DFT results

[r2SCAN] tetragonal Ti4Sn2N (space group I4/mmm, #139): electrons per atom (filled shells, Ti 3d) = 2.9, band centre from the Fermi level (filled shells, Ti 3d) = -2.09 eV, electrons per atom (filled shells, Sn 5s) = 1.4, band centre from the Fermi level (filled shells, Sn 5s) = -8.17 eV, electrons per atom (filled shells, Sn 5p) = 3.1, band centre from the Fermi level (filled shells, Sn 5p) = -2.91 eV
[r2SCAN] monoclinic Rb2NiIO6 (space group C2/m, #12): electrons per atom (filled shells, Rb 4p) = 6.0, band centre from the valence band top (filled shells, Rb 4p) = -9.13 eV, electrons per atom (filled shells, Ni 3d) = 8.1, band centre from the valence band top (filled shells, Ni 3d) = -2.37 eV, electrons per atom (filled shells, I 5p) = 1.4, band centre from the valence band top (filled shells, I 5p) = -6.36 eV
[r2SCAN+rVV10] monoclinic C4H8CdCl2N8 (space group P21/c, #14): electrons per atom (filled shells, Cd 4d) = 10, band centre from the valence band top (filled shells, Cd 4d) = -6.59 eV, electrons per atom (filled shells, C 2p) = 2.0, band centre from the valence band top (filled shells, C 2p) = -5.46 eV, electrons per atom (filled shells, N 2p) = 4.0, band centre from the valence band top (filled shells, N 2p) = -4.34 eV
[r2SCAN+U] monoclinic Sr2MnUO6 (space group P21/c, #14): electrons per atom (filled shells, Mn 3d) = 5.1, band centre from the valence band top (filled shells, Mn 3d) = -2.53 eV, electrons per atom (filled shells, U 6d) = 1.8, band centre from the valence band top (filled shells, U 6d) = -4.41 eV, electrons per atom (filled shells, U 5f) = 2.4, band centre from the valence band top (filled shells, U 5f) = -3.01 eV
[r2SCAN] Ca4Ni3Cu (space group Pmm2): electrons per atom (filled shells, Ni 3d) = 9.1, band centre from the Fermi level (filled shells, Ni 3d) = -1.55 eV, electrons per atom (filled shells, Cu 3d) = 9.8, band centre from the Fermi level (filled shells, Cu 3d) = -3.17 eV
[r2SCAN] Sr2Pd4Zn3Sn (space group P-4m2): electrons per atom (filled shells, Sn 5p) = 3.2, band centre from the Fermi level (filled shells, Sn 5p) = -2.99 eV
[r2SCAN] monoclinic BaSeO4 (barium selenate) (space group P21/c, #14): electrons per atom (filled shells, Ba 5p) = 5.9, band centre from the valence band top (filled shells, Ba 5p) = -9.67 eV, electrons per atom (filled shells, Se 4p) = 1.4, band centre from the valence band top (filled shells, Se 4p) = -4.87 eV, electrons per atom (filled shells, O 2p) = 5.0, band centre from the valence band top (filled shells, O 2p) = -1.82 eV
[r2SCAN] monoclinic Nd2MgPtO6 (space group P21/c, #14): electrons per atom (filled shells, Nd 5d) = 1.2, band centre from the valence band top (filled shells, Nd 5d) = -3.50 eV, electrons per atom (filled shells, Pt 5d) = 7.6, band centre from the valence band top (filled shells, Pt 5d) = -3.78 eV, electrons per atom (filled shells, O 2p) = 5.0, band centre from the valence band top (filled shells, O 2p) = -3.05 eV
[r2SCAN] hexagonal Zr3Pd2PtZn3 (space group P-62m, #189): electrons per atom (filled shells, Zr 4d) = 3.2, band centre from the Fermi level (filled shells, Zr 4d) = -2.27 eV, electrons per atom (filled shells, Pd 4d) = 9.2, band centre from the Fermi level (filled shells, Pd 4d) = -4.00 eV, electrons per atom (filled shells, Pt 5d) = 9.1, band centre from the Fermi level (filled shells, Pt 5d) = -3.69 eV
[r2SCAN+rVV10] monoclinic RbK3Au2Sb2 (space group Pm, #6): electrons per atom (filled shells, Rb 4p) = 6.0, band centre from the valence band top (filled shells, Rb 4p) = -11.98 eV, electrons per atom (filled shells, K 3p) = 6.0, band centre from the valence band top (filled shells, K 3p) = -14.77 eV, electrons per atom (filled shells, Au 5d) = 9.8, band centre from the valence band top (filled shells, Au 5d) = -3.67 eV
[r2SCAN+rVV10] CsCdInI4 (space group P21/m): electrons per atom (filled shells, In 5p) = 1.0, electrons per atom (filled shells, I 5p) = 5.5, band centre from the valence band top (filled shells, I 5p) = -1.76 eV
[r2SCAN+rVV10] monoclinic KBiZnTe3 (space group P21/m, #11): electrons per atom (filled shells, K 3p) = 6.0, band centre from the valence band top (filled shells, K 3p) = -13.88 eV, electrons per atom (filled shells, Bi 6s) = 2.0, band centre from the valence band top (filled shells, Bi 6s) = -10.32 eV, electrons per atom (filled shells, Bi 6p) = 2.5, electrons per atom (filled shells, Zn 3d) = 10
[r2SCAN] triclinic MnN (manganese mononitride) (space group P-1, #2): electrons per atom (filled shells, Mn 3d) = 5.2, band centre from the valence band top (filled shells, Mn 3d) = -3.24 eV, electrons per atom (filled shells, N 2p) = 4.4, band centre from the valence band top (filled shells, N 2p) = -4.27 eV
[r2SCAN] LuAlO3 (space group Imma): electrons per atom (filled shells, O 2p) = 5.1, band centre from the valence band top (filled shells, O 2p) = -2.35 eV
[r2SCAN] Hf2ZrAu4Sn4 (space group I-42m): electrons per atom (filled shells, Hf 5d) = 3.0, band centre from the valence band top (filled shells, Hf 5d) = -2.73 eV, electrons per atom (filled shells, Zr 4d) = 3.1, band centre from the valence band top (filled shells, Zr 4d) = -2.42 eV, electrons per atom (filled shells, Au 5d) = 9.4, band centre from the valence band top (filled shells, Au 5d) = -5.69 eV
[r2SCAN] tetragonal Hf4NbIn3 (space group P4/mmm, #123): electrons per atom (filled shells, Hf 5d) = 3.0, band centre from the Fermi level (filled shells, Hf 5d) = -1.87 eV, electrons per atom (filled shells, Nb 4d) = 4.4, band centre from the Fermi level (filled shells, Nb 4d) = -1.53 eV, electrons per atom (filled shells, In 5s) = 1.1, band centre from the Fermi level (filled shells, In 5s) = -6.41 eV
[r2SCAN] orthorhombic EuPtGa (space group Pnma, #62): electrons per atom (filled shells, Eu 5d) = 1.8, band centre from the Fermi level (filled shells, Eu 5d) = -3.12 eV, electrons per atom (filled shells, Eu 4f) = 6.8, band centre from the Fermi level (filled shells, Eu 4f) = -0.39 eV, electrons per atom (filled shells, Pt 5d) = 9.0, band centre from the Fermi level (filled shells, Pt 5d) = -3.38 eV
[r2SCAN+U+rVV10] CsCu2TcI8 (space group C2/m): electrons per atom (filled shells, Cs 5p) = 6.0, band centre from the valence band top (filled shells, Cs 5p) = -8.27 eV, electrons per atom (filled shells, Cu 3d) = 9.8, band centre from the valence band top (filled shells, Cu 3d) = -2.49 eV, electrons per atom (filled shells, Tc 4d) = 5.6, band centre from the valence band top (filled shells, Tc 4d) = -3.07 eV
[r2SCAN+rVV10] orthorhombic Ba5As2OSe (space group Cmc21, #36): electrons per atom (filled shells, Ba 5p) = 5.9, band centre from the valence band top (filled shells, Ba 5p) = -13.31 eV, electrons per atom (filled shells, As 4s) = 1.8, band centre from the valence band top (filled shells, As 4s) = -8.93 eV, electrons per atom (filled shells, As 4p) = 4.9, band centre from the valence band top (filled shells, As 4p) = -0.94 eV
[r2SCAN] Sr2NiZnGa2 (space group Ibam): electrons per atom (filled shells, Ni 3d) = 8.9, band centre from the Fermi level (filled shells, Ni 3d) = -1.63 eV, electrons per atom (filled shells, Zn 3d) = 10, band centre from the Fermi level (filled shells, Zn 3d) = -7.44 eV, electrons per atom (filled shells, Ga 4s) = 1.6, band centre from the Fermi level (filled shells, Ga 4s) = -6.21 eV
[r2SCAN+rVV10] monoclinic C8H7ClO2Ru (space group P21/c, #14): electrons per atom (filled shells, O 2p) = 4.4, band centre from the valence band top (filled shells, O 2p) = -6.29 eV, electrons per atom (filled shells, Cl 3p) = 5.5, band centre from the valence band top (filled shells, Cl 3p) = -1.80 eV
[r2SCAN] Zr5In3S (space group P63/mcm): electrons per atom (filled shells, Zr 4d) = 3.0, band centre from the Fermi level (filled shells, Zr 4d) = -1.82 eV, electrons per atom (filled shells, In 5s) = 1.1, band centre from the Fermi level (filled shells, In 5s) = -5.86 eV, electrons per atom (filled shells, In 5p) = 2.4, band centre from the Fermi level (filled shells, In 5p) = -1.95 eV
[r2SCAN+rVV10] orthorhombic SrAg2AlSe4 (space group I222, #23): electrons per atom (filled shells, Ag 4d) = 9.7, band centre from the Fermi level (filled shells, Ag 4d) = -4.00 eV, electrons per atom (filled shells, Al 3p) = 1.7, electrons per atom (filled shells, Se 4p) = 4.9, band centre from the Fermi level (filled shells, Se 4p) = -2.57 eV
[r2SCAN+rVV10] cubic PtBi3 (space group Im-3, #204): electrons per atom (filled shells, Pt 5d) = 9.0, band centre from the Fermi level (filled shells, Pt 5d) = -3.79 eV, electrons per atom (filled shells, Bi 6s) = 1.9, band centre from the Fermi level (filled shells, Bi 6s) = -11.18 eV, electrons per atom (filled shells, Bi 6p) = 3.1, band centre from the Fermi level (filled shells, Bi 6p) = -3.14 eV
[r2SCAN] monoclinic Ba6ZnRu2O12 (space group C2/m, #12): electrons per atom (filled shells, Ba 5p) = 5.9, band centre from the valence band top (filled shells, Ba 5p) = -11.05 eV, electrons per atom (filled shells, Zn 3d) = 9.9, band centre from the valence band top (filled shells, Zn 3d) = -4.85 eV, electrons per atom (filled shells, Ru 4d) = 5.6, band centre from the valence band top (filled shells, Ru 4d) = -3.99 eV
[r2SCAN] orthorhombic Nb14InSn (space group Cmmm, #65): electrons per atom (filled shells, Sn 5s) = 1.2, band centre from the Fermi level (filled shells, Sn 5s) = -8.44 eV, electrons per atom (filled shells, Sn 5p) = 2.8, band centre from the Fermi level (filled shells, Sn 5p) = -3.30 eV
[r2SCAN+rVV10] triclinic C16H12N2O4S (space group P-1, #2): electrons per atom (filled shells, C 2p) = 2.7, band centre from the valence band top (filled shells, C 2p) = -5.03 eV, electrons per atom (filled shells, H 1s) = 0.6, band centre from the valence band top (filled shells, H 1s) = -6.13 eV, electrons per atom (filled shells, O 2p) = 4.6, band centre from the valence band top (filled shells, O 2p) = -3.74 eV
[r2SCAN] cubic Rb2KInH6 (space group Fm-3m, #225): electrons per atom (filled shells, Rb 4p) = 6.0, band centre from the valence band top (filled shells, Rb 4p) = -10.95 eV, electrons per atom (filled shells, K 3p) = 6.0, band centre from the valence band top (filled shells, K 3p) = -13.22 eV, electrons per atom (filled shells, In 5s) = 0.9, band centre from the valence band top (filled shells, In 5s) = -5.82 eV
[r2SCAN] tetragonal Ca2Pd4GeP3 (space group P-4m2, #115): electrons per atom (filled shells, P 3p) = 3.9, band centre from the Fermi level (filled shells, P 3p) = -3.93 eV
[r2SCAN] rhombohedral TaBe3 (space group R-3m, #166): electrons per atom (filled shells, Ta 5d) = 3.8, band centre from the Fermi level (filled shells, Ta 5d) = -1.92 eV
[r2SCAN] tetragonal FeCoAl2 (space group P4/mmm, #123): electrons per atom (filled shells, Fe 3d) = 7.0, band centre from the Fermi level (filled shells, Fe 3d) = -2.15 eV, electrons per atom (filled shells, Co 3d) = 8.0, band centre from the Fermi level (filled shells, Co 3d) = -1.94 eV, electrons per atom (filled shells, Al 3p) = 2.3, band centre from the Fermi level (filled shells, Al 3p) = -4.21 eV
[r2SCAN] orthorhombic Zr2Au3Al (space group Fmmm, #69): electrons per atom (filled shells, Zr 4d) = 3.2, band centre from the Fermi level (filled shells, Zr 4d) = -2.35 eV, electrons per atom (filled shells, Au 5d) = 9.5, band centre from the Fermi level (filled shells, Au 5d) = -5.34 eV, electrons per atom (filled shells, Al 3p) = 2.6, band centre from the Fermi level (filled shells, Al 3p) = -3.40 eV